Calculated properties

Calculations on Lu₂PdAl₆ (P3̄m1, #164) with rSCAN yield an electronic DOS in a window of about ±0.2 eV centered on the Fermi energy of 0.424 states/eV per atom.